Computed values

Formula	Space group	Theory	Result
trigonal CdGa₂GeO₆	P3̄m1	r²SCAN+D3(BJ)	formation energy -1.67 eV/atom
Mn6FeCoNi4	I4/mmm	GGA-PBEsol	bulk modulus 187 GPa
CaYCuZn	F-43m	PET-OMat-S (machine-learned potential)	shear modulus (Hill average) 23.03 GPa; Young's modulus (Hill average) 59.68 GPa; elastic constant C11 68.79 GPa; elastic constant C12 38.61 GPa; elastic constant C44 30.58 GPa; Poisson's ratio (Hill average) 0.296
KTaAs2	I-42d	PET-OMat-S (machine-learned potential)	volume 34.8 Å³/atom